Relaxed structures from a DFT study of the Ga vacancy at the As core of the perfect 60° dislocation in GaAs (F-43m)

They can include metastable forms and reference structures, such as a clean host or a free molecule. Learned potentials proposed many of the starting structures, and made any amorphous part.

The defect in the dipole's cell (As288Ga287, charge +1), relaxed in r2SCAN:
575
Lattice="18.9511 -19.7375 -0.8986 22.6495 19.7375 0.508 0 0 16.0337" pbc="T T T"
As 24.8 -0.426 -0.187
Ga 18.314 -2.866 0.044
Ga 25.306 -2.86 0.048
As 10.87 -0.662 0.035
Ga 23.093 -16.053 0.143
As 16.07 -3.734 0.13
As 22.995 -3.697 0.051
As 20.702 -16.869 0.175
Ga 16.147 -16.046 0.243
As 23.214 -13.574 0.224
Ga 20.928 -9.448 0.23
As 20.862 -6.984 0.185
As 27.953 -6.895 0.238
Ga 16.248 -6.187 0.239
Ga 23.17 -6.161 0.169
As 30.336 -3.419 0.21
As 16.291 -13.591 0.305
Ga 25.568 -12.759 0.258
Ga 18.592 -12.741 0.253
As 18.624 -10.28 0.265
As 25.61 -10.264 0.253
Ga 27.949 -9.409 0.306
Ga 30.299 -5.971 0.295
Ga 14.066 -9.497 0.366
As 13.999 -7.07 0.375
Ga 11.525 -3.025 0.418
As 11.783 -10.303 0.473
Ga 9.425 -6.323 0.544
Ga 32.89 -2.734 0.494
As 9.338 -3.912 0.581
As 40.506 -0.441 0.624
As 7.14 -7.058 0.674
As 33.526 -0.32 0.721
Ga 35.942 0.435 0.674
Ga 5.295 -2.835 0.761
As 36.484 2.856 0.813
As 6.111 -0.465 0.909
Ga 34.448 7.025 0.932
Ga 1.309 0.422 0.971
Ga 32.145 3.953 0.988
As 32.135 6.342 1.035
As 8.944 2.853 1.136
As 29.909 3.092 1.131
Ga 29.809 10.269 1.128
Ga 8.803 0.406 1.187
Ga 27.563 7.062 1.224
As 27.52 9.483 1.232
As 11.339 6.09 1.307
As 13.669 9.486 1.304
Ga 22.985 10.288 1.338
Ga 25.361 13.599 1.294
As 25.594 16.05 1.35
Ga 11.401 3.574 1.359
Ga 25.44 3.741 1.423
As 18.409 6.17 1.438
As 25.311 6.184 1.353
Ga 13.673 6.978 1.371
Ga 20.717 6.994 1.418
As 20.678 9.453 1.378
Ga 16.015 10.297 1.365
As 23.052 12.745 1.354
As 16.077 12.779 1.36
Ga 18.441 13.567 1.388
As 18.651 16.027 1.44
Ga 21.034 16.867 1.429
As 16.248 2.868 1.531
As 23.201 2.864 1.531
Ga 18.555 3.707 1.539
As 14.383 -0.489 1.732
As 21.331 -0.429 1.814
As 28.259 -0.352 1.808
Ga 16.64 0.424 1.755
Ga 23.596 0.427 1.777
Ga 21.775 -2.87 2.027
As 19.495 -3.705 2.066
As 26.59 -3.643 2.095
Ga 14.892 -2.908 2.106
Ga 28.943 -2.762 2.144
Ga 30.272 0.892 2.076
As 17.237 -16.889 2.228
Ga 19.576 -16.03 2.182
As 19.726 -13.567 2.246
Ga 22.056 -12.741 2.226
As 22.095 -10.269 2.234
Ga 24.421 -9.443 2.242
As 17.406 -7.003 2.24
As 24.378 -6.965 2.188
Ga 19.686 -6.165 2.181
Ga 26.706 -6.12 2.216
Ga 15.194 -12.748 2.321
As 15.206 -10.312 2.348
As 29.118 -10.288 2.332
Ga 17.483 -9.458 2.274
As 31.478 -6.867 2.329
Ga 12.841 -6.271 2.378
As 12.708 -3.843 2.362
Ga 10.626 -9.521 2.482
As 10.582 -7.11 2.513
Ga 33.862 -6.112 2.46
As 34.031 -3.631 2.502
Ga 36.477 -2.862 2.55
Ga 39.41 0.412 2.632
Ga 6.067 -6.214 2.71
Ga 8.449 -3.108 2.722
As 37.015 -0.437 2.659
As 6.152 -3.778 2.801
Ga 32.587 0.719 2.765
Ga 35.48 3.769 2.834
Ga 4.871 0.4 2.894
As 35.553 6.19 2.906
As 2.424 -0.426 2.954
As 33.186 3.073 2.958
As 5.267 2.854 3.063
Ga 7.685 3.628 3.139
Ga 30.999 7.098 3.061
As 30.96 9.501 3.107
Ga 28.763 3.887 3.153
As 7.777 6.123 3.178
As 28.72 6.295 3.21
As 9.107 -0.771 3.259
Ga 10.141 6.927 3.286
As 24.112 9.452 3.336
Ga 12.489 10.343 3.288
Ga 26.394 10.296 3.254
As 26.424 12.733 3.292
As 12.67 2.74 3.413
As 26.593 2.911 3.432
As 14.881 6.147 3.4
As 21.879 6.161 3.427
Ga 17.211 6.983 3.428
Ga 24.159 7.004 3.361
As 17.185 9.458 3.377
Ga 19.516 10.273 3.381
As 19.587 12.736 3.387
Ga 21.92 13.569 3.365
As 22.144 16.026 3.416
Ga 24.494 16.891 3.358
Ga 14.99 3.665 3.499
Ga 22.031 3.707 3.52
As 19.752 2.866 3.567
Ga 13.143 0.287 3.664
As 17.839 -0.43 3.812
As 24.799 -0.426 3.823
Ga 20.117 0.421 3.781
Ga 27.027 0.498 3.759
Ga 18.307 -2.867 4.046
As 16.063 -3.732 4.128
As 22.994 -3.698 4.059
Ga 25.304 -2.86 4.057
As 20.683 -16.863 4.181
Ga 16.154 -16.048 4.247
Ga 23.057 -16.035 4.173
As 23.203 -13.563 4.233
Ga 20.928 -9.454 4.238
As 20.861 -6.988 4.192
As 27.951 -6.902 4.244
Ga 16.248 -6.185 4.242
Ga 23.168 -6.162 4.176
As 30.335 -3.423 4.216
As 16.292 -13.593 4.311
Ga 25.557 -12.755 4.271
Ga 18.594 -12.745 4.259
As 18.623 -10.283 4.272
As 25.605 -10.263 4.258
Ga 27.948 -9.419 4.313
Ga 30.297 -5.977 4.302
As 11.788 -10.321 4.449
Ga 14.07 -9.51 4.358
As 14.004 -7.084 4.35
Ga 11.655 -3.078 4.42
Ga 32.89 -2.736 4.499
Ga 9.461 -6.42 4.569
As 11.165 -0.717 4.569
As 40.499 -0.441 4.619
As 7.15 -7.079 4.685
As 9.474 -4.033 4.664
As 33.53 -0.321 4.724
Ga 35.949 0.435 4.673
Ga 5.157 -2.868 4.828
As 36.488 2.857 4.817
Ga 34.452 7.011 4.924
As 5.705 -0.443 5.034
Ga 1.293 0.431 4.966
Ga 32.146 3.949 4.992
As 32.136 6.336 5.038
Ga 8.083 0.372 5.117
As 29.91 3.085 5.135
Ga 29.809 10.25 5.136
As 8.817 2.759 5.188
Ga 27.561 7.054 5.232
As 27.517 9.474 5.24
As 11.312 6.019 5.319
As 13.656 9.459 5.314
Ga 22.972 10.277 5.347
Ga 25.329 13.58 5.312
Ga 11.332 3.47 5.351
Ga 25.438 3.736 5.431
As 18.399 6.157 5.446
As 25.308 6.178 5.36
Ga 13.649 6.94 5.378
Ga 20.708 6.984 5.426
As 20.667 9.443 5.386
Ga 16.005 10.281 5.373
As 23.026 12.733 5.366
As 16.071 12.767 5.367
Ga 18.436 13.56 5.394
As 18.649 16.022 5.444
As 25.497 16.034 5.38
Ga 21.034 16.864 5.43
As 16.237 2.846 5.544
As 23.198 2.859 5.538
Ga 18.546 3.695 5.548
As 14.367 -0.516 5.811
As 21.323 -0.434 5.823
As 28.261 -0.354 5.814
Ga 16.632 0.401 5.797
Ga 23.59 0.423 5.785
Ga 21.77 -2.874 6.035
As 19.489 -3.707 6.073
As 26.59 -3.644 6.102
Ga 14.934 -2.921 6.142
Ga 30.277 0.887 6.081
As 17.234 -16.889 6.24
Ga 19.573 -16.031 6.206
Ga 22.054 -12.743 6.248
As 22.093 -10.271 6.245
As 17.401 -7.004 6.248
As 24.377 -6.966 6.195
Ga 19.683 -6.167 6.189
Ga 26.705 -6.121 6.222
Ga 28.943 -2.764 6.151
As 19.724 -13.568 6.257
Ga 15.194 -12.749 6.328
As 29.114 -10.301 6.338
Ga 17.48 -9.46 6.282
Ga 24.419 -9.444 6.253
As 31.475 -6.873 6.335
As 15.201 -10.312 6.355
Ga 12.877 -6.36 6.386
As 12.789 -3.949 6.353
Ga 10.646 -9.611 6.483
As 10.626 -7.222 6.51
Ga 33.858 -6.116 6.467
As 34.028 -3.634 6.507
Ga 36.474 -2.863 6.555
Ga 39.406 0.413 6.639
Ga 6.053 -6.258 6.712
Ga 8.403 -3.193 6.687
As 37.013 -0.437 6.663
As 6.11 -3.824 6.803
Ga 32.594 0.717 6.77
Ga 35.482 3.77 6.839
As 35.551 6.192 6.912
As 2.273 -0.417 7.013
Ga 4.626 0.459 7.024
As 33.187 3.072 6.964
As 8.836 -0.796 7.149
As 5.203 2.879 7.102
Ga 30.995 7.076 7.067
As 30.96 9.475 7.113
Ga 7.629 3.654 7.17
Ga 28.761 3.874 7.159
As 7.754 6.138 7.196
As 28.716 6.28 7.216
Ga 10.129 6.909 7.293
As 24.103 9.442 7.343
Ga 12.484 10.335 7.295
Ga 26.384 10.279 7.26
As 26.407 12.714 7.3
As 12.629 2.735 7.447
As 26.59 2.903 7.44
As 14.865 6.129 7.411
As 21.874 6.155 7.434
Ga 17.201 6.97 7.437
Ga 24.155 6.995 7.368
As 17.175 9.445 7.387
Ga 19.507 10.263 7.391
As 19.572 12.727 7.398
Ga 21.902 13.561 7.381
As 22.103 16.018 7.438
Ga 24.437 16.884 7.407
Ga 14.984 3.648 7.51
Ga 22.029 3.701 7.528
As 19.751 2.86 7.575
As 17.844 -0.437 7.84
As 24.798 -0.431 7.829
Ga 13.171 0.34 7.787
Ga 20.121 0.417 7.797
Ga 27.026 0.491 7.765
As 22.991 -3.701 8.067
Ga 18.322 -2.872 8.069
Ga 25.303 -2.865 8.064
As 20.672 -16.86 8.212
Ga 23.056 -16.033 8.248
Ga 20.925 -9.454 8.249
As 20.858 -6.988 8.202
As 27.952 -6.898 8.248
Ga 23.166 -6.165 8.185
As 16.081 -3.739 8.161
As 30.338 -3.42 8.222
Ga 16.15 -16.048 8.261
As 16.288 -13.59 8.323
As 23.2 -13.559 8.26
Ga 18.592 -12.746 8.273
Ga 25.555 -12.748 8.304
As 18.619 -10.284 8.283
As 25.604 -10.256 8.269
Ga 27.947 -9.413 8.317
Ga 16.253 -6.195 8.261
Ga 30.299 -5.973 8.307
Ga 11.619 -3.275 8.347
As 10.985 -0.903 8.316
Ga 14.075 -9.527 8.382
As 14.015 -7.104 8.387
As 11.793 -10.339 8.479
Ga 9.46 -6.576 8.532
Ga 32.894 -2.733 8.507
As 9.452 -4.212 8.558
As 7.131 -7.127 8.684
As 40.446 -0.441 8.651
As 33.536 -0.319 8.732
Ga 35.955 0.438 8.684
Ga 5.164 -2.878 8.84
As 36.485 2.862 8.828
Ga 34.455 6.997 8.943
Ga 1.212 0.444 9.037
Ga 32.146 3.944 9.002
As 32.136 6.331 9.049
As 5.603 -0.427 9.062
Ga 7.92 0.449 9.089
As 29.909 3.084 9.144
Ga 29.795 10.21 9.141
As 8.768 2.788 9.206
Ga 27.554 7.035 9.239
As 27.504 9.451 9.246
As 11.298 6.025 9.336
As 13.652 9.457 9.322
Ga 25.327 13.578 9.324
Ga 11.309 3.478 9.394
Ga 25.436 3.728 9.439
As 25.302 6.169 9.368
Ga 13.642 6.937 9.392
Ga 20.708 6.981 9.433
As 20.666 9.441 9.395
Ga 16.001 10.278 9.382
Ga 22.971 10.274 9.356
As 23.024 12.73 9.375
As 16.064 12.764 9.376
Ga 18.427 13.557 9.406
As 25.497 16.032 9.396
As 23.197 2.854 9.546
As 18.399 6.155 9.454
As 18.628 16.02 9.458
Ga 21.002 16.861 9.454
As 16.235 2.847 9.557
Ga 18.548 3.692 9.555
As 21.331 -0.437 9.832
As 28.261 -0.356 9.822
Ga 16.614 0.403 9.806
Ga 23.596 0.419 9.793
As 14.322 -0.505 9.875
Ga 21.775 -2.877 10.048
As 19.493 -3.71 10.093
As 26.591 -3.645 10.109
Ga 14.906 -2.928 10.146
Ga 30.278 0.884 10.085
Ga 19.565 -16.029 10.23
As 24.378 -6.965 10.205
Ga 19.685 -6.169 10.203
Ga 26.706 -6.122 10.229
Ga 28.944 -2.764 10.158
As 17.227 -16.887 10.257
As 19.723 -13.566 10.273
Ga 15.192 -12.749 10.346
Ga 22.053 -12.735 10.267
As 22.092 -10.265 10.257
As 29.117 -10.276 10.341
Ga 17.479 -9.461 10.296
Ga 24.42 -9.441 10.265
As 17.402 -7.006 10.267
As 31.478 -6.862 10.342
As 15.2 -10.311 10.382
Ga 12.86 -6.343 10.4
As 12.745 -3.921 10.373
As 9.537 -0.945 10.37
Ga 10.645 -9.605 10.508
As 10.614 -7.214 10.537
Ga 33.861 -6.109 10.477
As 34.027 -3.629 10.52
Ga 8.531 -3.247 10.555
Ga 36.471 -2.86 10.575
Ga 6.083 -6.216 10.704
As 37.003 -0.434 10.686
Ga 39.392 0.416 10.678
As 6.19 -3.781 10.794
Ga 32.593 0.717 10.778
Ga 35.48 3.77 10.857
As 35.55 6.192 10.937
As 2.272 -0.421 11.029
As 33.185 3.072 10.977
As 5.25 2.844 11.134
Ga 30.996 7.075 11.078
As 30.96 9.473 11.124
Ga 4.655 0.401 11.157
Ga 28.762 3.875 11.169
As 7.766 6.135 11.209
As 28.716 6.28 11.226
Ga 7.712 3.632 11.304
Ga 10.126 6.943 11.31
Ga 26.395 10.29 11.265
Ga 12.488 10.35 11.302
As 26.434 12.727 11.3
As 26.591 2.904 11.449
As 14.876 6.148 11.42
As 21.877 6.158 11.442
Ga 17.209 6.979 11.444
Ga 24.159 7 11.376
As 24.111 9.448 11.351
As 17.18 9.454 11.395
Ga 19.511 10.267 11.399
As 19.574 12.73 11.407
Ga 21.902 13.562 11.39
As 22.097 16.018 11.446
Ga 24.426 16.889 11.418
As 12.629 2.797 11.488
Ga 14.983 3.668 11.518
Ga 22.033 3.704 11.535
As 19.754 2.864 11.583
As 17.845 -0.431 11.84
As 24.804 -0.431 11.837
Ga 20.124 0.419 11.797
Ga 27.03 0.493 11.774
Ga 13.138 0.402 11.852
As 22.998 -3.7 12.078
Ga 18.305 -2.869 12.076
Ga 25.308 -2.864 12.073
As 20.683 -16.865 12.222
Ga 23.071 -16.039 12.23
As 20.862 -6.986 12.213
Ga 23.17 -6.164 12.195
As 16.055 -3.732 12.171
As 30.336 -3.419 12.233
Ga 16.146 -16.047 12.276
As 16.289 -13.591 12.336
As 23.209 -13.561 12.267
Ga 18.59 -12.744 12.284
Ga 25.568 -12.748 12.305
As 18.623 -10.283 12.294
As 25.608 -10.256 12.281
Ga 20.927 -9.451 12.26
Ga 27.949 -9.408 12.328
As 27.953 -6.894 12.259
Ga 16.242 -6.189 12.271
Ga 30.299 -5.971 12.317
As 10.994 -0.855 12.316
Ga 14.064 -9.5 12.399
As 13.992 -7.07 12.413
Ga 11.618 -3.227 12.408
As 11.783 -10.315 12.512
Ga 32.889 -2.733 12.519
Ga 9.452 -6.491 12.551
As 9.435 -4.115 12.583
As 7.137 -7.1 12.687
As 40.474 -0.438 12.674
As 33.524 -0.318 12.746
Ga 35.941 0.437 12.702
Ga 5.131 -2.812 12.808
As 36.482 2.859 12.843
As 5.977 -0.552 12.914
Ga 32.146 3.949 13.014
Ga 34.45 7.016 12.964
Ga 1.262 0.428 13.07
As 32.135 6.337 13.063
Ga 29.801 10.235 13.147
As 8.96 2.625 13.18
As 29.909 3.089 13.157
Ga 27.558 7.047 13.248
As 11.35 6.124 13.333
As 13.674 9.5 13.328
As 27.512 9.465 13.254
Ga 25.332 13.57 13.321
Ga 11.23 3.621 13.377
Ga 25.438 3.734 13.448
As 25.306 6.176 13.377
Ga 13.673 6.996 13.398
Ga 20.713 6.987 13.442
As 20.67 9.445 13.402
Ga 16.018 10.304 13.391
Ga 22.974 10.276 13.363
As 23.03 12.727 13.379
As 16.077 12.784 13.386
Ga 18.44 13.569 13.417
As 25.505 16.008 13.378
As 18.405 6.165 13.462
As 18.644 16.028 13.471
Ga 21.024 16.868 13.473
As 16.247 2.865 13.561
As 23.2 2.86 13.555
Ga 18.556 3.704 13.562
As 21.335 -0.433 13.835
As 28.261 -0.353 13.833
Ga 16.638 0.423 13.809
Ga 23.599 0.423 13.798
As 14.366 -0.477 13.862
As 19.493 -3.707 14.093
As 26.593 -3.643 14.121
Ga 21.774 -2.873 14.052
Ga 30.273 0.891 14.103
Ga 19.569 -16.027 14.228
As 24.38 -6.964 14.215
Ga 19.685 -6.166 14.208
Ga 26.708 -6.12 14.241
Ga 14.888 -2.909 14.162
Ga 28.945 -2.762 14.169
As 9.331 -0.601 14.169
As 17.23 -16.888 14.264
As 19.725 -13.564 14.278
Ga 22.055 -12.735 14.264
As 22.096 -10.265 14.265
Ga 17.48 -9.458 14.302
Ga 24.423 -9.44 14.273
As 17.403 -7.004 14.269
Ga 15.19 -12.743 14.352
As 15.2 -10.306 14.385
As 29.12 -10.267 14.357
As 31.479 -6.858 14.354
Ga 12.843 -6.282 14.434
Ga 10.629 -9.536 14.532
Ga 33.863 -6.106 14.486
As 12.71 -3.852 14.453
As 34.029 -3.627 14.53
Ga 8.503 -2.98 14.521
As 10.586 -7.129 14.573
Ga 36.472 -2.86 14.582
Ga 6.09 -6.194 14.713
As 6.211 -3.764 14.737
As 37.003 -0.435 14.694
Ga 39.394 0.414 14.682
Ga 32.588 0.719 14.793
Ga 4.932 0.348 14.921
Ga 35.478 3.772 14.867
As 35.55 6.194 14.946
As 2.439 -0.43 15.018
As 33.184 3.074 14.987
As 5.309 2.826 15.088
Ga 7.76 3.616 15.053
Ga 30.998 7.097 15.089
As 30.958 9.499 15.136
Ga 28.763 3.886 15.179
As 7.787 6.121 15.209
As 28.719 6.294 15.236
Ga 10.138 6.955 15.303
Ga 26.401 10.302 15.276
Ga 12.493 10.357 15.312
As 26.443 12.739 15.305
As 12.662 2.835 15.419
As 14.891 6.169 15.423
Ga 24.163 7.007 15.386
As 17.191 9.467 15.403
As 24.118 9.456 15.359
Ga 19.521 10.277 15.408
As 19.59 12.74 15.415
Ga 21.922 13.571 15.397
Ga 24.49 16.898 15.411
As 26.593 2.911 15.458
Ga 14.998 3.69 15.521
Ga 22.035 3.711 15.544
As 21.882 6.165 15.451
Ga 17.219 6.994 15.454
As 22.143 16.026 15.455
As 19.757 2.87 15.592
As 17.867 -0.427 15.837
Ga 13.078 0.418 15.761
Ga 20.137 0.426 15.803
Ga 27.027 0.498 15.784
